First-principles data

Ca2GeS4 [Fddd]
functional: SevenNet-l3i5 (machine-learned potential)
formation energy: -1.4 eV atom⁻¹

Y3Bi2S [P-3m1], Fe substituting for Bi, 1 in 8
functional: HSE06 hybrid DFT
density of states within about 0.4 eV of the Fermi energy: 0.293 states/eV per atom

CaNi2Cu4 [I4/mmm], (101) face, 3.8 Å film
functional: HSE06 hybrid DFT
remark: doubtful
electron work function: 4.6 eV

RuPt [R-3m], (10-11) face, 4.7 Å film
functional: HSE06 hybrid DFT
density of states within about 0.2 eV of the Fermi energy: 0.794 states/eV per atom